Calculated properties

Crystal, Case, Method, Remark, Result
bare a-Al2O3 surface, "Al atom (in C2H6Al; bonded to 2 C, and to 2 O of the surface) of reacted AlMe3 (split into C2H6Al (on Al and O) and CH3 (on Al)), coverage 0.90 × 10¹⁴ cm⁻²", PBEsol ΔSCF on r2SCAN+rVV10 geometries, "not checked against measurements; one small patch, and a learned potential made the glass; other products may be lower", Al 2p3/2 XPS binding energy relative to that of Al with 3 C neighbours in trimethylaluminium vapour 0.55 eV
pristine NiAl (110) facet, "surface Al atom (bonded to 6 Ni and 3 Al, and to Cl and Mo of the adsorbate; 0.1 Å above the adsorbate-free surface's top heavy atom) beside reacted MoOCl4 (split into Cl3MoO (on Al and Ni) and Cl (on Al and Ni)), coverage 1.08 × 10¹⁴ cm⁻²", PBEsol ΔSCF on r2SCAN+rVV10 geometries, "its lab check passed, but had no case like this; other products may be lower", binding energy offset of the aluminum 2p3/2 photoemission peak from the substrate's own peak 0.48 eV
pristine RuAl (110) facet, "surface Al atom (bonded to 6 Ru and 2 Al, and to F of the adsorbate; 0.1 Å above the adsorbate-free surface's top heavy atom; one of 2 alike) beside intact adsorbed MoF6, coverage 1.00 × 10¹⁴ cm⁻²", PBEsol ΔSCF on r2SCAN+rVV10 geometries, "its lab check passed, but had no case like this; partly dissociated, with a bond stretched by over 18%; at best metastable, as a reacted form is lower", binding energy offset of the aluminum 2p3/2 photoemission peak from the substrate's own peak 0.74 eV